First-principles data

Q: What does transition-state theory on RPBE with PBEsol's prefactor give for one molybdenum adatom on a 1×1 commensurate cobalt overlayer two atomic layers thick on Cu(100) (remark: not checked against measurements; functionals disagree on its spin; the added element's arrangement is assumed)?
A: The per-path rate constant for hopping in the lowest-barrier direction at 25 °C is 310 s⁻¹, the per-path rate constant for hopping in the lowest-barrier direction at 100 °C is 28000 s⁻¹, the per-path rate constant for hopping in the lowest-barrier direction at 250 °C is 4.7e+06 s⁻¹ and the per-path rate constant for hopping in the lowest-barrier direction at 400 °C is 8.2e+07 s⁻¹.

Task: estimate the transition-state theory on r2SCAN+rVV10 result for a single Co adatom on the Ru_0.75Ni_0.25 top layer of Ru(0001) (remark: not checked against measurements; the added element's arrangement is assumed).
Answer: per-path rate constant for hopping in the lowest-barrier direction at 25 °C 4.2e+08 s⁻¹, per-path rate constant for hopping in the lowest-barrier direction at 100 °C 2.5e+09 s⁻¹, per-path rate constant for hopping in the lowest-barrier direction at 250 °C 1.9e+10 s⁻¹ and per-path rate constant for hopping in the lowest-barrier direction at 400 °C 5.8e+10 s⁻¹